Computed values

Task: estimate the a collision-limit estimate on CCSD(T)//PBE0-D3(BJ) result for the gas-phase reaction Ge(tfac)2 → Ge(tfac) + tfac (tfac: trifluoroacetylacetonato) (remark: not checked against measurements).
Answer: log10 k_∞ (s⁻¹), upper bound, 200 °C -15.4, log10 k_∞ (s⁻¹), upper bound, 300 °C -9.0 and log10 k_∞ (s⁻¹), upper bound, 400 °C -4.5

Task: estimate the a collision-limit estimate on ωB97M(2)//PBE0-D3(BJ) result for the gas-phase reaction Be(NEtMe)2 → Be(NEtMe) + NEtMe (remark: not checked against measurements).
Answer: log10 k_∞ (s⁻¹), upper bound, 200 °C -27.2, log10 k_∞ (s⁻¹), upper bound, 300 °C -19.0 and log10 k_∞ (s⁻¹), upper bound, 400 °C -13.2

Task: estimate the a collision-limit estimate on ωB97M-V//PBE0-D3(BJ) result for the gas-phase reaction SbCl3(py) → SbCl3 + pyridine (py: pyridine) (remark: not checked against measurements).
Answer: log10 k_∞ (s⁻¹), upper bound, 200 °C 12.6

Q: What does a collision-limit estimate on ωB97M(2)//PBE0-D3(BJ) give for the gas-phase reaction ZrCl3(NMe2) → ZrCl2(NMe2) + Cl (remark: not checked against measurements)?
A: The log10 k_∞ (s⁻¹), upper bound, 200 °C is -36.9, the log10 k_∞ (s⁻¹), upper bound, 300 °C is -27.6 and the log10 k_∞ (s⁻¹), upper bound, 400 °C is -21.0.

Q: What does a collision-limit estimate on CCSD(T)//PBE0-D3(BJ) give for the gas-phase reaction P(CF3)Cl2 → PCl2 + CF3 (remark: not checked against measurements)?
A: The log10 k_∞ (s⁻¹), upper bound, 200 °C is -10.0, the log10 k_∞ (s⁻¹), upper bound, 300 °C is -4.9 and the log10 k_∞ (s⁻¹), upper bound, 400 °C is -1.4.

Q: What does a collision-limit estimate on r²SCAN-D4//PBE0-D3(BJ) give for the gas-phase reaction Bi(SMe)3 → Bi(SMe)2 + SMe (remark: not checked against measurements)?
A: The log10 k_∞ (s⁻¹), upper bound, 200 °C is -3.8, the log10 k_∞ (s⁻¹), upper bound, 300 °C is 0.2 and the log10 k_∞ (s⁻¹), upper bound, 400 °C is 3.0.

Task: estimate the a collision-limit estimate on PBE0-D3(BJ) result for the gas-phase reaction AlH → Al + H (remark: not checked against measurements).
Answer: log10 k_∞ (s⁻¹), upper bound, 200 °C -15.9, log10 k_∞ (s⁻¹), upper bound, 300 °C -10.4 and log10 k_∞ (s⁻¹), upper bound, 400 °C -6.6

Q: What does a collision-limit estimate on ωB97M(2)//PBE0-D3(BJ) give for the gas-phase reaction Zn(acac)2(PMe3) → Zn(acac)2 + PMe3 (acac: acetylacetonato) (remark: not checked against measurements; at the collision or kT/h limit)?
A: The log10 k_∞ (s⁻¹), upper bound, 300 °C is 13.1.